Simulation summary

Formula, System, Method, Remark, Result
a-InGaZnO4 at a low density of 5.24 g/cm³, "O atom (of a hydroxyl; neighbours Zn at 2.12 Å (which has 4 O), In at 2.25 Å (5 O), In at 2.40 Å (6 O); H at 0.970 Å; 0.97 Å from the defect) at interstitial H (charge +1; as a hydroxyl; nearest metals In at 2.8 Å, Zn at 2.9 Å, In at 3.0 Å, Zn at 3.0 Å and In at 3.1 Å), broadening = 1 eV, energy calibrated to expt. ZnO peak", r2SCAN with half a core hole, not checked against measurements; a learned potential made the glass; includes a lasting rearrangement of the glass, "cross section at the 1st of 4 maxima in the O K-edge NEXAFS spectrum 0.95 Mb; σ_abs at O K-edge peak 2 of 4 1.21 Mb; σ_abs at the 3rd of 4 O K-edge peaks 0.62 Mb; O K-edge NEXAFS peak height (absolute cross section, 4th of 4 peaks) 0.51 Mb"
α-quartz SiO2, "point defect C(i), net spin moment: 0 μB for charge +2, 1 μB for charge +1", DD-r2SCAN, "the same atoms are lower as another defect; one charge is never the lowest (negative U); other motions may carry the capture; the carrier changes its orbital on the way; one vibration describes it poorly; such barriers missed their lab check, and real ones can be far lower", "non-radiative electron-capture barrier by Marcus theory, starting from charge state +2 0.42 eV"